Calculations on a vertical LaOCl/ZrSe2 heterostructure of monolayers with r2SCAN+rVV10 with HSE06 band edges (remark: this method failed a lab check: barrier for holes) yield a VBO (bottom layer − the top layer) of 2.05 eV.
Calculations on a vertical MoSeS/MoxW1−xS2 (x = 0.75) heterostructure of monolayers with r2SCAN+rVV10 with HSE06 band edges (remark: this method failed a lab check: barrier for holes) yield a VBO (bottom layer − the top layer) of 0.131 eV.
Calculations on a vertical HfS3/HfS2 heterostructure of monolayers with r2SCAN+rVV10 with HSE06 band edges (remark: this method failed a lab check: barrier for holes) yield a VBO (bottom layer − the top layer) of -0.301 eV.
Calculations on a vertical SnS2/GaSe heterostructure of monolayers with r2SCAN+rVV10 with HSE06 band edges (remark: this method failed a lab check: barrier for holes) yield a VBO (bottom layer − the top layer) of 1.02 eV.
Calculations on a vertical Bi2Te3/BiOBr heterostructure of monolayers with r2SCAN+rVV10 with HSE06 band edges (remark: this method failed a lab check: barrier for holes) yield a VBO (bottom layer − the top layer) of -2.31 eV.
Calculations on a vertical CdPSe3/GeI2 heterostructure of monolayers with r2SCAN+rVV10 with HSE06 band edges (remark: this method failed a lab check: barrier for holes) yield a VBO (bottom layer − the top layer) of -0.0276 eV.
Calculations on a vertical WSi2N4/SiH heterostructure of monolayers with r2SCAN+rVV10 with HSE06 band edges (remark: this method failed a lab check: barrier for holes) yield a VBO (bottom layer − the top layer) of 0.119 eV.
With r2SCAN+rVV10 with HSE06 band edges, we obtain for a vertical WSeS/PtTe2 heterostructure of monolayers (remark: this method failed a lab check: barrier for holes) a VBO (bottom layer − the top layer) of 1.27 eV.
Calculations on Mo0.5W0.5Se2 on ZrNCl with r2SCAN+rVV10 with HSE06 band edges (remark: this method failed a lab check: barrier for holes) yield a VBO (bottom layer − the top layer) of -2.04 eV.
With r2SCAN+rVV10 with HSE06 band edges, we obtain for a vertical SnO/GaGeTe heterostructure of monolayers (remark: this method failed a lab check: barrier for holes) a VBO (bottom layer − the top layer) of 0.795 eV.
With r2SCAN+rVV10 with HSE06 band edges, we obtain for PtSeTe on MoSTe (remark: this method failed a lab check: barrier for holes) a VBO (bottom layer − the top layer) of -0.0117 eV.
With r2SCAN+rVV10 with HSE06 band edges, we obtain for a vertical MoxW1−xTe2 (x = 0.5)/MoTe2 heterostructure of monolayers (remark: this method failed a lab check: barrier for holes) a VBO (bottom layer − the top layer) of -0.186 eV.
With r2SCAN+rVV10 with HSE06 band edges, we obtain for PdS2 on WSeTe (remark: this method failed a lab check: barrier for holes) a VBO (bottom layer − the top layer) of 1.48 eV.
Calculations on a vertical MoTe2/GaS heterostructure of monolayers with r2SCAN+rVV10 with HSE06 band edges (remark: this method failed a lab check: barrier for holes) yield a VBO (bottom layer − the top layer) of -1.75 eV.
With r2SCAN+rVV10 with HSE06 band edges, we obtain for a vertical ZrNBr/Sb2Te2Se heterostructure of monolayers (remark: this method failed a lab check: barrier for holes) a VBO (bottom layer − the top layer) of 1.81 eV.
Calculations on a vertical LaOI/HfS2 heterostructure of monolayers with r2SCAN+rVV10 with HSE06 band edges (remark: this method failed a lab check: barrier for holes) yield a VBO (bottom layer − the top layer) of 0.102 eV.